[LDA] BaCa3Ge2 (Pmc21), (110) surface, 8.6 Å film (remark: doubtful: it includes the strain energy of another functional's geometry): surface formation energy = 0.73 J m⁻²
[mBEEF] Rh4TiMg3 (R-3m) (remark: doubtful: it includes the strain energy of another functional's geometry): heat of formation = -0.77 eV/atom
[r2SCAN] Sn2AuPd3Sb6 (R-3), (0001) surface, film thickness 3.8 Å: average distance from each atom to its closest neighbor = 2.809 Å, z_max − z_min of the slab's atomic positions = 2.115 Å, shortest nearest-neighbor distance = 2.780 Å
[PBEsol] Ba2Ca2Bi2S (Fmmm): me* = 0.14 mₑ
[r2SCAN] Ir5Ge7 (I4mm), neutral Ge-on-Ir antisite (10-fold site), 36-atom cell: density of states N(E) averaged over approximately EF ± 0.4 eV = 0.201 states/eV per atom
[HSE06] Cd2SnGeP4 (I-4), (100) surface, 11.6 Å film: calculated VBM–CBM gap = 1.47 eV
[PBEsol] YCuSTe (P21/c), (010) surface, 3.7 Å film: surface formation energy = 0.70 J m⁻²
[r2SCAN] Mg7Sc (Fm-3m), neutral Mg interstitial, 64-atom cell: max. displacement of host atoms = 1.299 Å
[PBEsol] β1-AlCu3, Ir on the Al site (Ir_Al), 1 of 8 replaced: density of states N(E) averaged over approximately EF ± 0.4 eV = 0.288 states/eV per atom
[HSE06] GaZn2Sc3 (P-3m1), (11-20) surface, film thickness 9.3 Å (remark: doubtful: it includes the strain energy of another functional's geometry): surface formation energy = 1.44 J m⁻²
[MACE-MPA-0 (machine-learned potential)] AlAuTi (I4mm): heat of formation = -0.43 eV/atom
[MS-PBEl] Ga3RuSc (Pm-3m), Sn on the Ga site (Sn_Ga) (14-fold site), 1 of 18 replaced (remark: doubtful: it includes the strain energy of another functional's geometry): substitutional energy = -0.12 eV
[HSE06] Al3NiCo2 (P3m1), (11-20) surface, film thickness 6.7 Å: calculated VBM–CBM gap = 0.00 eV
[GFN1-xTB (tight binding)] MoW2ZrSe8 (Pmm2) (remark: doubtful: it relaxed to a cell whose proportions differ from the given one's by over 8%): calculated VBM–CBM gap = 0.00 eV
[PET-MAD-S 1.6 (machine-learned potential)] Pd2InSb (P21/c): atomic volume = 19.6 Å^3/atom
[PBEsol] SnNiBa (P2_13), (110) surface, film thickness 9.7 Å: vacuum work function = 2.64 eV
[r2SCAN+rVV10] Zn3Sr4SF13 (P-62m), middle one of the dopant pairs (remark: doubtful: the cell's symmetry or starting geometry may have kept it from a lower structure): E_int of the pair (< 0 for attraction) = 0.385 eV
[PBEsol] Ag2SiSe3 (Cmc2_1), (100) surface, film thickness 12.0 Å: calculated VBM–CBM gap = 1.19 eV
[N12-SX] Zn2Ag2TeO6 (C2/m): calculated VBM–CBM gap = 2.07 eV
[LDA] ordered In0.5Al0.5S (C2/m), (110) surface, film thickness 5.1 Å: ionization potential (IP) = 5.51 eV
[PET-OMAD-S (machine-learned potential)] ordered Cd0.625Hg0.375S (P3m1), Te on the S site (Te_S) (site 3 of 8), 1 of 24 replaced: substitutional energy = 0.47 eV
[PBEsol] La6Sn2Te3S (P-1), neutral Sn-on-Te antisite (site 1 of 2), 36-atom cell, from the pure elements: formation energy = 1.84 eV
[HSE06] MoYO3 (Pnma), (100) surface, film thickness 8.8 Å (remark: not the ground state): ionization potential (IP) = 3.87 eV
[HSE06] CoSn4 (I41/acd), (001) surface, 11.5 Å film: vacuum work function = 4.50 eV